Calculated properties

formula & symmetry & system & functional & remark & result \\
\hline
rhombohedral CaO$_8$Sr$_2$V$_2$ & R$\bar{3}$m & free holes & r²SCAN+SOC & - & peak thermoelectric power factor per relaxation time at 300 K 28 ×10¹⁰ W/(m K² s); peak thermoelectric power factor per relaxation time at 600 K 40 ×10¹⁰ W/(m K² s); peak thermoelectric power factor per relaxation time at 900 K 41 ×10¹⁰ W/(m K² s) \\
orthorhombic ordered Mg$_{0.5}$Zn$_{0.5}$S & Pmn2$_1$ & free holes & r²SCAN+SOC & - & maximum power factor divided by relaxation time at 300 K with a Seebeck coefficient magnitude of at least 100 μV/K 12 ×10¹⁰ W/(m K² s) \\
PdSO4 & C2/c & holes & r²SCAN+SOC & The undoped crystal's own electrons and holes change the coefficient by 10 μV/K or more up to 10¹⁸ per cm³ at 900 K, and the second set's often at heavier doping and lower temperature too. Those values hang on the gap, and on giving electrons and holes the same relaxation time. r2SCAN usually makes a gap too narrow. HSE06 gives these bands a gap of 3.15 eV; The holes are so heavy that they may hop rather than move in bands, which the calculation assumes & peak thermoelectric power factor per relaxation time at 300 K 15 ×10¹⁰ W/(m K² s); peak thermoelectric power factor per relaxation time at 600 K 16 ×10¹⁰ W/(m K² s); peak thermoelectric power factor per relaxation time at 900 K 15 ×10¹⁰ W/(m K² s) \\
monoclinic AgBaLaO$_3$ & P2$_1$/m & free holes & HSE06+SOC & - & peak thermoelectric power factor per relaxation time at 300 K 23 ×10¹⁰ W/(m K² s); peak thermoelectric power factor per relaxation time at 600 K 28 ×10¹⁰ W/(m K² s); peak thermoelectric power factor per relaxation time at 900 K 32 ×10¹⁰ W/(m K² s) \\
Na2NiO2 & Cmc21 & electrons & r²SCAN+U+SOC & - & peak thermoelectric power factor per relaxation time at 300 K 41 ×10¹⁰ W/(m K² s); peak thermoelectric power factor per relaxation time at 600 K 62 ×10¹⁰ W/(m K² s); peak thermoelectric power factor per relaxation time at 900 K 67 ×10¹⁰ W/(m K² s) \\
triclinic C$_2$H$_3$KN$_8$O$_2$ & P$\bar{1}$ & conduction electrons & r²SCAN+SOC & - & peak thermoelectric power factor per relaxation time at 300 K 7.4 ×10¹⁰ W/(m K² s); peak thermoelectric power factor per relaxation time at 600 K 8.5 ×10¹⁰ W/(m K² s); peak thermoelectric power factor per relaxation time at 900 K 7.7 ×10¹⁰ W/(m K² s) \\
Rb3Nb(O2)4 & I-42m & holes & r²SCAN+SOC & The holes are so heavy that they may hop rather than move in bands, which the calculation assumes & peak thermoelectric power factor per relaxation time at 300 K 9.0 ×10¹⁰ W/(m K² s); peak thermoelectric power factor per relaxation time at 600 K 8.5 ×10¹⁰ W/(m K² s); peak thermoelectric power factor per relaxation time at 900 K 7.2 ×10¹⁰ W/(m K² s) \\
tetragonal La$_3$N$_5$W & I4/mcm & free holes & HSE06+SOC & - & peak thermoelectric power factor per relaxation time at 300 K 30 ×10¹⁰ W/(m K² s); peak thermoelectric power factor per relaxation time at 600 K 69 ×10¹⁰ W/(m K² s); peak thermoelectric power factor per relaxation time at 900 K 98 ×10¹⁰ W/(m K² s) \\
hexagonal perovskite H$_3$MgRb & - & conduction electrons & r²SCAN+SOC & - & peak thermoelectric power factor per relaxation time at 300 K 2.7 ×10¹⁰ W/(m K² s); peak thermoelectric power factor per relaxation time at 600 K 7.4 ×10¹⁰ W/(m K² s); peak thermoelectric power factor per relaxation time at 900 K 13 ×10¹⁰ W/(m K² s) \\
cubic PtSiSr & P2$_1$3 & free holes & r²SCAN+SOC & The undoped crystal's own electrons and holes change the coefficient by 10 μV/K or more up to 10²¹ per cm³ at 300 K, up to 10²¹ at 600 K and up to 10²¹ at 900 K, and the second set's often at heavier doping and lower temperature too. Those values hang on the overlap, and on giving electrons and holes the same relaxation time. HSE06 gives these bands no gap & peak thermoelectric power factor per relaxation time at 300 K 0.84 ×10¹⁰ W/(m K² s); peak thermoelectric power factor per relaxation time at 600 K 3.3 ×10¹⁰ W/(m K² s); peak thermoelectric power factor per relaxation time at 900 K 7.2 ×10¹⁰ W/(m K² s) \\
tetragonal CaCu$_2$F$_8$ & I422 & conduction electrons & r²SCAN+SOC & - & peak thermoelectric power factor per relaxation time at 300 K 14 ×10¹⁰ W/(m K² s); peak thermoelectric power factor per relaxation time at 600 K 18 ×10¹⁰ W/(m K² s); peak thermoelectric power factor per relaxation time at 900 K 16 ×10¹⁰ W/(m K² s) \\
beta-Ga$_2$Se$_3$ & Cc & free holes & HSE06+SOC & - & peak thermoelectric power factor per relaxation time at 300 K 6.6 ×10¹⁰ W/(m K² s); peak thermoelectric power factor per relaxation time at 600 K 17 ×10¹⁰ W/(m K² s); peak thermoelectric power factor per relaxation time at 900 K 26 ×10¹⁰ W/(m K² s) \\